DFT results

crystal  symmetry  system  theory  remark  result
AgInSn  P42/mmc  -  hybrid DFT (HSE06)  -  formation energy 0.02 eV/atom
PbGe8Si3  P3m1  +0.75% shear strain between [1-100] and [11-20]  DFT (r2SCAN)  -  lowest optical phonon at the zone centre (negative if imaginary) 33.61 cm⁻¹
ordered Mg0.5Cd0.5Te  R3m  -2% uniaxial strain along [0001]  BEEF-vdW  -  energy relative to the unstrained cell 2.048 meV/atom; uniaxial stress, positive in tension -0.847 GPa
Mg2Sc2MoWO8  C2/m  at 10 GPa  DFT (PBEsol)  not the ground state  largest spin moment on one atom 0.708 μB